DFT results

r2SCAN+rVV10 run on Li₄TiS₄ (I-4), nonmagnetic calculation finished: volume per atom = 19.3 Å^3/atom
DD-r2SCANH with spin-orbit coupling run on PaBO₄ (I4₁/amd) finished: calculated VBM–CBM gap = 4.78 eV